Calculated properties

An O atom (bonded to 2 In and 1 Zn; 3.20 Å from the defect) at interstitial H (charge +1; as a hydroxyl; nearest metals In at 2.7 Å, Zn at 2.7 Å, Zn at 2.8 Å, In at 2.8 Å and In at 2.9 Å) in a-In–Ga–Zn–O with cation ratio In:Ga:Zn = 4:1:1 was studied in LAK on r²SCAN geometries (remark: such values missed their lab check; a learned potential made the glass), where its C_Q(¹⁷O) equals 4.07 MHz. Within r2SCAN, an O atom (of a hydroxyl; neighbours Ga at 1.96 Å (which has 4 O), Ga at 2.04 Å (5 O); H at 0.966 Å; 0.97 Å from the defect) at interstitial H (charge -1; as a hydroxyl; nearest metals Ga at 2.5 Å, Zn at 2.5 Å, Ga at 2.6 Å, Ga at 2.7 Å and Ga at 2.9 Å) in amorphous gallium-zinc oxide (5:1 Ga:Zn) (remark: such values missed their lab check; a learned potential made the glass; metals trap two of the electrons) is found to have a C_Q(¹⁷O) of -6.41 MHz and a quadrupolar asymmetry of 0.86. Within HSE06 on r²SCAN geometries, an O atom (bonded to 1 In and 3 Ga; 2.81 Å from the defect) at an O vacancy with one H 2.2 Å away (charge -1; as H on metal; the missing O was bonded to 3 Ga; the metals nearest to the vacant site are Ga at 1.5 Å, Ga at 1.6 Å, Ga at 2.2 Å, In at 3.2 Å and Ga at 3.4 Å) in amorphous In-Ga oxide (In:Ga = 1:5) (remark: such values missed their lab check; a learned potential made the glass; metals trap two of the electrons, and in HSE06 such forms are almost never as stable as charge +1) is found to have a C_Q(¹⁷O) of -0.86 MHz. An O atom (bonded to 2 In and 1 Ga; 3.45 Å from the defect) at interstitial H (charge +1; as a hydroxyl; nearest metals Ga at 2.3 Å, In at 2.4 Å, Ga at 2.6 Å, In at 3.0 Å and In at 3.4 Å) in amorphous In-Ga oxide (In:Ga = 2:1) was studied in r2SCAN (remark: such values missed their lab check; a learned potential made the glass), where its C_Q(¹⁷O) equals 4.80 MHz and its quadrupolar asymmetry equals 0.19. Within r2SCAN, an O atom (bonded to 3 In at 2.04 to 2.11 Å) in amorphous indium-zinc oxide (2:1 In:Zn) (defect-free, melt-quenched sample 8) (remark: such values missed their lab check; a learned potential made the glass) is found to have a C_Q(¹⁷O) of 4.49 MHz and a quadrupolar asymmetry of 0.37. Within HSE06 on r²SCAN geometries, an O atom (bonded to 1 In and 3 Ga at 1.90 to 2.26 Å) in amorphous indium-gallium oxide (1:2 In:Ga) (defect-free, melt-quenched sample 6) (remark: such values missed their lab check; a learned potential made the glass; the sign means little, as η is near 1) is found to have a C_Q(¹⁷O) of 1.60 MHz. Within LAK on r²SCAN geometries, an O atom (bonded to 1 In and 2 Ga; 3.14 Å from the defect) at an O vacancy (charge +2; the missing O was bonded to 2 In and 1 Ga; nearest metals Ga at 2.0 Å, In at 2.5 Å, In at 3.0 Å, In at 3.2 Å and Ga at 3.4 Å) in amorphous In-Ga oxide (In:Ga = 3:1) (remark: such values missed their lab check; a learned potential made the glass; includes a lasting rearrangement of the glass) is found to have a C_Q(¹⁷O) of 4.94 MHz. An O atom (bonded to 2 In and 1 Ga; 3.59 Å from the defect) at an O vacancy (charge +2; the missing O was bonded to 2 In, 1 Ga and 1 Zn; nearest metals In at 1.9 Å, Ga at 2.0 Å, In at 2.6 Å, In at 2.9 Å and Zn at 3.2 Å) in amorphous In-Ga-Zn oxide (In:Ga:Zn = 3:1:2) was studied in LAK on r²SCAN geometries (remark: such values missed their lab check; a learned potential made the glass; includes a lasting rearrangement of the glass; the sign means little, as η is near 1), where its C_Q(¹⁷O) equals -4.65 MHz. Within r2SCAN, an O atom (bonded to 1 In and 3 Zn; 3.35 Å from the defect) at an O vacancy (charge +2; the missing O was bonded to 4 Zn; nearest metals Zn at 2.2 Å, Zn at 2.4 Å, Zn at 2.5 Å, Zn at 2.8 Å and Zn at 3.5 Å) in amorphous indium-zinc oxide (1:3 In:Zn) (remark: such values missed their lab check; a learned potential made the glass) is found to have a C_Q(¹⁷O) of 1.84 MHz and a quadrupolar asymmetry of 0.83. An O atom (bonded to 3 In and 1 Zn; 2.29 Å from the defect) at an O vacancy holding one H (charge -1; as H on metal; the missing O was bonded to 4 In; nearest metals In at 1.7 Å, In at 2.4 Å, In at 2.4 Å, In at 2.8 Å and Zn at 3.4 Å) in amorphous indium-zinc oxide (5:1 In:Zn) was studied in HSE06 on r²SCAN geometries (remark: such values missed their lab check; a learned potential made the glass; metals trap two of the electrons, and in HSE06 such forms are almost never as stable as charge +1), where its C_Q(¹⁷O) equals 3.41 MHz. An O atom (bonded to 1 In and 2 Ga; 2.91 Å from the defect) at interstitial H (charge -1; as H on metal; nearest metals Zn at 1.8 Å, In at 2.0 Å, Zn at 2.0 Å, Ga at 3.1 Å and Zn at 3.6 Å) in a-In–Ga–Zn–O with cation ratio In:Ga:Zn = 1:3:2 was studied in HSE06 on r²SCAN geometries (remark: such values missed their lab check; a learned potential made the glass; usually not the lowest form at this charge; includes a lasting rearrangement of the glass), where its C_Q(¹⁷O) equals 5.56 MHz. Within LAK on r²SCAN geometries, an O atom (bonded to 2 Ga and 1 Zn; 2.54 Å from the defect) at an O vacancy holding two H (charge 0; as two H on metals; the missing O was bonded to 3 Ga and 1 Zn; nearest metals Ga at 1.7 Å, Ga at 2.0 Å, Ga at 2.4 Å, Zn at 2.7 Å and Ga at 3.5 Å) in a-In–Ga–Zn–O with cation ratio In:Ga:Zn = 1:4:1 (remark: such values missed their lab check; a learned potential made the glass) is found to have a C_Q(¹⁷O) of 5.41 MHz.